DFT-PBE gives ZrFeH2 (Cmmm) (keeping the TiFeH2 lattice) a magnetic moment of 0.00 μB per atom.